Calculated properties

| Crystal | Symmetry | Case | Method | Remark | Result |
|---|---|---|---|---|---|
| NbK2FrO4 | I-42m, No. 121 | - | DFT (LDA) | - | hole effective mass (harmonic mean over directions) 2.814 mₑ |
| SnAgCl3 | R-3, No. 148 | - | DFT-PBEsol | - | hole effective mass (harmonic mean over directions) 1.257 mₑ; arithmetic mean of the Voigt and Reuss shear moduli 3.85 GPa; Young's modulus (Voigt–Reuss–Hill average) 11.08 GPa; elastic modulus C11 42.32 GPa; elastic modulus C12 34.82 GPa |
| ScTlGeCl6 | P312 | - | vdW-DF3-opt2 | doubtful | hole effective mass (harmonic mean over directions) 5.364 mₑ |
| Na3BaSr2AsSb2 | Amm2 | - | WC | - | hole effective mass (harmonic mean over directions) 0.227 mₑ |
| ordered Sn1.5SiGe0.5N4 | Cm, No. 8 | - | DFT-r2SCAN | - | hole effective mass (harmonic mean over directions) 0.707 mₑ; arithmetic mean of the Voigt and Reuss shear moduli 120.8 GPa; Young's modulus (Voigt–Reuss–Hill average) 307.5 GPa; ΔH_mix relative to Sn3Ge3N8 (Imm2) and Sn3Si3N8 (Imm2) 15.95 meV per atom; VRH Poisson's ratio 0.273; Vickers hardness (empirical model) 18.23 GPa |
| ordered AgTe0.25Se0.25S1.5 | P1, No. 1 | - | TPSS | doubtful | hole effective mass (harmonic mean over directions) 1.123 mₑ |
| BaBi2O4 | R-3m | sheet, 3 layers | rVV10 | - | hole effective mass (harmonic mean over directions) 0.744 mₑ |
| InSc3Si4O14 | R-3m, No. 166 | - | DFT-r2SCAN | doubtful | hole effective mass (harmonic mean over directions) 1.300 mₑ |
| ordered CaPbTe0.5S1.5 | I4/mmm, No. 139 | - | DFT-r2SCAN | - | hole effective mass (harmonic mean over directions) 0.172 mₑ; arithmetic mean of the Voigt and Reuss shear moduli 25.34 GPa; Young's modulus (Voigt–Reuss–Hill average) 65.46 GPa; ΔH_mix relative to CaPbTe2 (P4/mmm) and CaPbS2 (P4/mmm) 67.97 meV per atom; VRH Poisson's ratio 0.292; polycrystalline longitudinal sound velocity 3.982 km/s |
| W2S3Te | C2/m | sheet, 1 layer | BEEF-vdW | doubtful | hole effective mass (harmonic mean over directions) 0.503 mₑ |
| TaOI2 | C2/m, No. 12 | sheet, thickness of 2 layers | HISS | doubtful | hole effective mass (harmonic mean over directions) 0.977 mₑ |
| Sc2Se3 | P-3m1, No. 164 | - | rev-vdW-DF2 | - | hole effective mass (harmonic mean over directions) 0.645 mₑ; arithmetic mean of the Voigt and Reuss shear moduli 14.61 GPa; Young's modulus (Voigt–Reuss–Hill average) 38.36 GPa; elastic modulus C11 97.26 GPa; elastic modulus C12 24.86 GPa |
| ordered Mg0.4Hg0.6Te0.6S0.2Se0.2 | C2221, No. 20 | - | DFT-r2SCAN | - | hole effective mass (harmonic mean over directions) 0.182 mₑ; ΔH_mix relative to Mg2Hg3S4Se (I-4m2) and Mg2Hg3Te4Se (I-4m2) 42.23 meV per atom |
| ordered IrBiTe0.75S0.25 | R3, No. 146 | - | DFT-r2SCAN | doubtful: the gap is so narrow that the bands may be inverted | hole effective mass (harmonic mean over directions) 0.265 mₑ |
| PbHgMgSiP4 | I-4, No. 82 | - | DFT (LDA) | - | hole effective mass (harmonic mean over directions) 0.237 mₑ; arithmetic mean of the Voigt and Reuss shear moduli 29.52 GPa; Young's modulus (Voigt–Reuss–Hill average) 77.97 GPa; elastic modulus C11 96.21 GPa; elastic modulus C12 60.46 GPa; elastic modulus C13 59.09 GPa |
| K2Na2Ag2SbBi | Pm, No. 6 | - | DFT (LDA) | - | hole effective mass (harmonic mean over directions) 0.598 mₑ; ΔH_mix relative to Na4Ag2SbBi (Amm2) and K4Ag2SbBi (Amm2) 26.71 meV per atom |
| Hg3InGa2Te3I3 | P31m | - | r²SCAN+D3(BJ) | - | hole effective mass (harmonic mean over directions) 0.346 mₑ; arithmetic mean of the Voigt and Reuss shear moduli 11.25 GPa; Young's modulus (Voigt–Reuss–Hill average) 28.58 GPa; ΔH_mix relative to HgGaTeI (P3m1) and HgInTeI (P3m1) 0.302 meV per atom; VRH Poisson's ratio 0.270 |
| PbSbO2I | P21/m, No. 11 | - | DFT-PBEsol | - | hole effective mass (harmonic mean over directions) 1.142 mₑ; arithmetic mean of the Voigt and Reuss shear moduli 9.69 GPa; Young's modulus (Voigt–Reuss–Hill average) 26.52 GPa; VRH Poisson's ratio 0.369; polycrystalline longitudinal sound velocity 2.603 km/s |
| ZnPS3 | P-1, No. 2 | - | HSE06+D3 | doubtful | hole effective mass (harmonic mean over directions) 1.040 mₑ |
| ordered Mg0.25Cd0.5Zn0.25Te0.5S0.5 | Cmm2, No. 35 | - | SCAN+rVV10 | doubtful | hole effective mass (harmonic mean over directions) 0.308 mₑ |
| ordered AlAs0.5Sb0.5 | Fdd2, No. 43 | - | DFT-PBEsol | - | hole effective mass (harmonic mean over directions) 0.226 mₑ |
| AlCrSe3 | P21/m, No. 11 | - | DFT-HSE06 | - | hole effective mass (harmonic mean over directions) 0.572 mₑ; largest local magnetic moment (spin contribution) 3.143 Bohr magnetons |
| HfCs2Cl5I | I4mm, No. 107 | - | mTASK | - | hole effective mass (harmonic mean over directions) 1.260 mₑ |
| AuCuB2S4 | P1, No. 1 | - | TASK | - | hole effective mass (harmonic mean over directions) 1.072 mₑ |
| BaSeAsPO8 | Cm, No. 8 | - | DFT-PBEsol | doubtful | hole effective mass (harmonic mean over directions) 2.952 mₑ |
| ZrKSe2F | P21/m, No. 11 | - | DFT (LDA) | doubtful | hole effective mass (harmonic mean over directions) 0.371 mₑ |
| AlYN2 | Pna21, No. 33 | - | DFT-PBEsol | - | hole effective mass (harmonic mean over directions) 1.043 mₑ; arithmetic mean of the Voigt and Reuss shear moduli 52.41 GPa; Young's modulus (Voigt–Reuss–Hill average) 141.0 GPa; VRH Poisson's ratio 0.345; polycrystalline longitudinal sound velocity 7.095 km/s |
| ordered CuZn0.5Cd0.5GaS3 | P1, No. 1 | - | r²SCAN+D4 | - | hole effective mass (harmonic mean over directions) 0.491 mₑ; ΔH_mix relative to CuCdGaS3 (Cm) and CuZnGaS3 (Cm) -1.848 meV per atom |
| Zn2PCl | I-42d, No. 122 | - | DFT-HSE06 | - | hole effective mass (harmonic mean over directions) 0.920 mₑ |
| SnInI3 | C2/m, No. 12 | - | DFT-PBEsol | - | hole effective mass (harmonic mean over directions) 0.383 mₑ; arithmetic mean of the Voigt and Reuss shear moduli 6.92 GPa; Young's modulus (Voigt–Reuss–Hill average) 17.53 GPa; VRH Poisson's ratio 0.267; polycrystalline longitudinal sound velocity 2.038 km/s |
| ordered Cu2Si0.5Ge0.5Se3 | Cm, No. 8 | - | DFT-r2SCAN | doubtful | hole effective mass (harmonic mean over directions) 0.558 mₑ |
| Ac4Se2TeSH4 | C2/m, No. 12 | - | DFT-r2SCAN | - | hole effective mass (harmonic mean over directions) 1.050 mₑ; ΔH_mix relative to Ac2SeTeH2 (P-3m1) and Ac2SeSH2 (P-3m1) 25.40 meV per atom |